{"formula": "wurtzite gallium mononitride", "case": "Cd-on-Ga substitution, charge 0, spin 1/2, about Cs symmetry, nucleus: Ga with 4 N at 1.94 to 1.95 Å, 1.95 Å from the atom with the most spin", "xc": "r²SCAN on HSE06 geometries", "remark": "the isotropic part lacks core polarization; in a test radical the isotropic part was over 25% off the all-electron value", "isotropic ⁶⁹Ga hyperfine coupling a [MHz]": -70.8, "axial ⁶⁹Ga hyperfine coupling b (A∥ = a + 2b) [MHz]": 1.55}